Computed values

Q: What does DFT (LDA) give for P incorporated on the Te sublattice (site 1 of 2) in ordered BeSe₀.₂₅Te₀.₇₅ (space group P4̄m2) (1 out of 24) (remark: doubtful: it includes the strain energy of another functional's geometry)?
A: The substitution energy is 0.85 eV.

Task: estimate the DFT (PBEsol) result for Hf incorporated on the Ag sublattice in Ti₂Ag (space group I4/mmm) (1 out of 9).
Answer: substitution energy 0.95 eV

Task: estimate the rVV10 result for Sn incorporated on the Pt sublattice in PtTe (space group R3̄m) (1 out of 14).
Answer: substitution energy 0.70 eV

Q: What does hybrid DFT (HSE06) give for Bi substituting for Si in B20 NiSi (space group P213) (1 in 16)?
A: The substitution energy is 3.04 eV.

Q: What does OFR2 give for In incorporated on the Mg sublattice (14-fold site) in Mg₂Au₄AgZn (space group P4/mmm) (1 out of 8) (remark: doubtful: it includes the strain energy of another functional's geometry)?
A: The substitution energy is 0.75 eV.

Q: What does r2SCAN+D4 give for Sb incorporated on the Se sublattice in ordered Cd₀.₇₅Zn₀.₂₅S₀.₅Se₀.₅ (space group Cmm2) (1 out of 8)?
A: The substitution energy is 2.58 eV.

Task: estimate the r2SCAN+rVV10 result for Pb incorporated on the Al sublattice (site 2 of 2) in InGaAlSb₃ (space group Pm) (1 out of 4).
Answer: substitution energy 1.15 eV

Task: estimate the hybrid DFT (HSE06) result for Cl substituting for Te (site 3 of 8) in MgCd7Te8 (space group Cm) (1 in 24) (remark: doubtful: it includes the strain energy of another functional's geometry).
Answer: substitution energy 0.75 eV